Calculated properties

HSE06 run on Cs4FeO3 [P-1, no. 2], Ga substitutional on Fe (Ga_Fe), 1 in 4 finished: substitution energy = 0.5 eV